formula	symmetry	system	theory	remark	result
Ni	-	In_{Ni} center, 1 in 27	GGA-PBEsol	-	mean density of states in a window of roughly ±0.4 eV centred on EF 1.495 states/eV per atom; DOS spin polarization near EF -62.15 %; net μ_spin per cell 15.13 μB; maximum atom-resolved spin moment 0.677 μB
LaNi2SnP	P4/nmm	(1 0 0) face, 8.5 Å film	HSEsol	doubtful: it includes the strain energy of another functional's geometry	surface energy per unit area 1.2 J/m²
Si4CGe3	I-42m	(1 0 0) face, 13.1 Å film	HSE12s+SOC	-	IP 5.0 eV
MnAu6Ag2	C2/m	-	GGA-PBEsol	-	average distance between Ag and its 12 nearest neighbours 2.877 Å
LaAt3	-	two-dimensional crystal	HISS	-	EA 3.4 eV
Co3Ni	Pm-3m	(1 1 1) face, 6.0 Å film	GGA-PBEsol	doubtful	mean density of states in a window of roughly ±0.2 eV centred on EF 1.280 states/eV per atom; DOS spin polarization near EF -68.46 %
Co3Si	Cmcm	(0 0 1) face, 3.6 Å film	r²SCAN	-	surface energy per unit area 2.3 J/m²
CuGeO3	-	neutral Va_{O} center (site 2 of 3) in a sheet, 30-atom cell	HSE12	not the ground state; doubtful	IP 7.3 eV